First-principles data

With r2SCAN ΔSCF on r2SCAN+rVV10 geometries, we obtain for an O atom (in ClMoO2; bonded to Mo) of reacted MoO2Cl2 (split into ClMoO2 (on Ga and O) and Cl (on Ga)) on bare (010)-oriented β-Ga2O3 surface (coverage 0.73 per nm²) (remark: its lab check passed, but had no case like this; the surface is metastable, as it has a lower form; other products may be lower; less sure, as electrons probably drifted into a level that the hole pulls down) a binding energy E_b of the oxygen 1s level with respect to the vacuum level of the surface without adsorbates (calibrated to one measured line) of 536.84 eV, an O 1s binding energy shift relative to the substrate peak of 0.50 eV and a relaxation contribution to the O 1s chemical shift with respect to the substrate peak of -0.54 eV. With RPBE on r2SCAN geometries, we obtain for Bi incorporated on the Zr sublattice (Bi_Zr) in zirconium carbide (ZrC) (space group Fm-3m, cubic) (remark: not checked against measurements) a Bi impurity formation energy, referenced to bulk Bi and bulk Zr of 7.56 eV.